* CH2C(CH)CH2O* → CH2C(C)CH2O* + H* on Ru(10-15): rev-vdW-DF2 d(C–H) at the transition state for the bond being cleaved 1.44 Å, magnitude of the imaginary frequency at the transition state in the rigid-slab approximation 566 1/cm, net atomic Bader charges summed over the adsorbate in the transition state -1.14 e, ZPVE correction to the forward barrier height -0.11 eV